Simulation summary

r2SCAN gives SrRhO3 (space group Pnma) a ρ of 6.53 g cm⁻³, a formation energy with respect to competing phases of 20 meV atom⁻¹, a cohesive energy (E_coh) of 4.97 eV atom⁻¹ and a N(EF) of 0.41 per eV per atom.
r²SCAN+U predicts that hexagonal MoTcO5 (space group P-62m) has a ρ of 4.33 g cm⁻³ and a formation energy with respect to competing phases of 223 meV atom⁻¹.
r2SCAN predicts that Li3Mn2Ga2Te7 (space group C2) has a ρ of 4.54 g cm⁻³, a formation energy with respect to competing phases of 52 meV atom⁻¹, a cohesive energy (E_coh) of 3.01 eV atom⁻¹ and a N(EF) of 0.29 per eV per atom.
r2SCAN predicts that orthorhombic Hf2TiN4 (space group Pnma) has a ρ of 9.91 g cm⁻³, a formation energy with respect to competing phases of 54 meV atom⁻¹ and a cohesive energy (E_coh) of 6.99 eV atom⁻¹.
r2SCAN gives monoclinic AlBO3 (space group C2/c) a ρ of 3.81 g cm⁻³, a formation energy with respect to competing phases of 51 meV atom⁻¹ and a cohesive energy (E_coh) of 6.57 eV atom⁻¹.
r²SCAN+rVV10 gives CuAu-ordered InAlAs2 (space group P-4m2) a ρ of 4.80 g cm⁻³, a formation energy with respect to competing phases of 12 meV atom⁻¹ and a cohesive energy (E_coh) of 3.60 eV atom⁻¹.
r²SCAN+rVV10 predicts that monoclinic HfZrSnO5 (space group P2_1/c) has a ρ of 7.49 g cm⁻³, a formation energy with respect to competing phases of 26 meV atom⁻¹ and a cohesive energy (E_coh) of 7.01 eV atom⁻¹.
r²SCAN+rVV10 gives orthorhombic Zn3HfS5 (space group Pmma) a ρ of 4.91 g cm⁻³, a formation energy with respect to competing phases of 30 meV atom⁻¹ and a cohesive energy (E_coh) of 4.23 eV atom⁻¹.
r²SCAN+U gives orthorhombic perovskite LaCrO3 a ρ of 6.73 g cm⁻³ and a formation energy with respect to competing phases of -127 meV atom⁻¹. When it is measured, the density is 6.74 g/cm³ (perovskite).
r2SCAN predicts that NiAs-type CrSe has a ρ of 5.65 g cm⁻³, a formation energy with respect to competing phases of 38 meV atom⁻¹, a cohesive energy (E_coh) of 3.69 eV atom⁻¹ and a N(EF) of 0.32 per eV per atom. In experiments on CrSe (P63/mmc), the density is 6.1 g/cm³.
r²SCAN+rVV10 gives tetragonal Zn3Fe2In4Te12 (space group I-42m) a ρ of 5.69 g cm⁻³, a formation energy with respect to competing phases of 44 meV atom⁻¹ and a cohesive energy (E_coh) of 2.99 eV atom⁻¹.
r²SCAN+U predicts that karrooite (MgTi2O5) (space group Cmcm) (no spin) has a ρ of 3.64 g cm⁻³. In experiments on MgTi2O5 (Cmcm), the density is 3.58 g/cm³.